First-principles data

DD-r2SCAN predicts that Lu on Hf's site next to Lu on Hf's site in monoclinic HfO2 (P21/c) (net spin 1 μB at charge -1 and 0 μB at charge -2, in a metastable form at charge -2) (remark: one charge is never the lowest (negative U); the pair isn't bound at some charges; such values missed their lab check) has a vertical emission energy if radiative (electron capture at charge -1) of 3.80 eV.
optB88-vdW//rev-vdW-DF2 gives the splitting of surface-bound SiH3Cl into adsorbed SiH3 and one chlorine adatom on the silicon-terminated (112) face of tetragonal WSi2 precovered with 12.9 oxygen atoms per square nanometer (cell cross-section 1.24 nm^2) (remark: the same calculation in rev-vdW-DF2 missed its lab check on clean surfaces' barriers; the surface itself rearranges; may include a further rebuilding of the surface; it binds differently on the clean surface) an energy of the transition state less that on the clean surface, both relative to the gas of 1.06 eV.